Computed values

When the 180° ferroelectric domain wall on (100) in tetragonal BaTiO3 (under -1.5% biaxial strain in the plane normal to the polar axis) is calculated with HSE06 on r2SCAN+rVV10 geometries (remark: not checked against measurements; may not be converged with the cell's length), the ΔE‡ for a one-step displacement of the whole domain wall, per wall area is 104.9 mJ/m².